Calculated properties

| formula | case | functional | remark | result |
|---|---|---|---|---|
| hydroxylated m-ZrO2(001) (7.5 bridging OH nm⁻²) | reaction O-H* + SiMe3(NMe2) → O-SiMe3* + HNMe2 (first ligand exchange), 1.07 nm² supercell | rev-vdW-DF2//r²SCAN+rVV10 | r2SCAN+rVV10 missed its lab check on barriers | activation barrier (from the adsorbed state) 0.72 eV; transition-state energy (relative to the separated reactants) -0.13 eV; reverse barrier (from the adsorbed products) 1.18 eV; overall barrier (largest rise from any state to a later one, desorption included) 0.72 eV |
| fluorine-terminated Si(111) surface | reaction H2(g) + F* → H* + HF(g) (exchange with a surface group; the two bonds swap partners) at a surface Si atom, 1.15 nm² supercell | HSE06-D3(BJ)//r²SCAN+rVV10 with a CCSD(T) cluster correction | not checked against measurements | activation barrier (from the adsorbed state) 2.45 eV; transition-state energy (relative to the separated reactants) 2.41 eV; reverse barrier (from the adsorbed products) 1.75 eV |
| Si0.5Ge0.5(100)-(2×1), with one H on each dimer atom | etch step (*Ge)2(*SiH)GeH + HF(g) + HF(g) → (*Ge)2(*SiH)GeF + HF(g) + H2(g) (HF replacing H, with a second HF as the proton's relay), 1.22 nm² cell | rev-vdW-DF2//r²SCAN+rVV10 | r2SCAN+rVV10 missed its lab check on barriers; one random arrangement of the alloy | activation barrier (from the adsorbed state) 0.88 eV; transition-state energy (relative to the separated reactants) 0.37 eV; reverse barrier (from an intermediate) 1.32 eV |
| amorphous Si2N2O surface with 1.7 NH2/nm², 3.4 OH/nm² and 3.4 NH/nm² | etch step (*NH)2(*O)SiF + HF(g) + H2O(g) → (*NH)2SiF2 + *OH + H2O(g) (HF breaking the Si-O back bond, with H2O as the proton's relay), Si site with initial bond lengths Si–F 1.59 Å, Si–O 1.64 Å, Si–N 1.69 and 1.71 Å, 1.64 Å bond cleaved, 1.18 nm² cell | r²SCAN+rVV10 | this method missed its lab check on barriers; a lower path may exist; its edge-sharing tetrahedra may be unusually reactive; one patch of a glass that a learned potential made; one site of one small amorphous model; the surface is metastable, as it has a lower form | activation barrier (from the adsorbed state) 1.88 eV; transition-state energy (relative to the separated reactants) 0.58 eV; reverse barrier (from the adsorbed products) 2.02 eV |
| Ge(100)-(2×1), with one H on each dimer atom | etch step (*Ge)2(*GeH)GeF + HF(g) + H2O(g) → (*Ge)2GeF2 + *GeH2 + H2O(g) (HF breaking the Ge-Ge dimer bond, with H2O as the proton's relay), 1.28 nm² cell | HSE06-D3(BJ)//r²SCAN+rVV10 | r2SCAN+rVV10 missed its lab check on barriers | activation barrier (from the adsorbed state) 1.35 eV; transition-state energy (relative to the separated reactants) 0.48 eV; reverse barrier (from the adsorbed products) 1.29 eV |
| pristine Ta(110) | reaction aniline → NHPh* + H* (by N-H scission), surface cell area 1.23 nm² | r²SCAN+rVV10 | this method missed its lab check on barriers | activation barrier (from the adsorbed state) 0.80 eV; transition-state energy (relative to the separated reactants) -3.11 eV |
| clean In2O3(111) surface of the bixbyite phase | ligand transfer O* + BF3 → O-BF2* + F*, which hands F to a top In atom (originally bonded to 5 O), 1.78 nm² supercell | HSE06-D3(BJ)//r²SCAN+rVV10 | not checked against measurements; the ligand ends on another atom | activation barrier (from the adsorbed state) 0.54 eV; transition-state energy (relative to the separated reactants) -1.35 eV; reverse barrier 0.20 eV |
| amorphous SiC:H with a hydrogen content of 42 at.% (simulation cell Si40C44H60) | reaction Si-CH3 + HCl → Si-Cl + CH4 of one molecule with one Si-CH3 bond, at the bond with the most stable TS found | rev-vdW-DF2 on r²SCAN+rVV10 geometries | barely checked against measurements; the glass is a bond-switching model; probably about 0.2 eV too low, to judge by coupled cluster on molecules | activation barrier (from the molecule's lowest state beside the bond) 0.86 eV |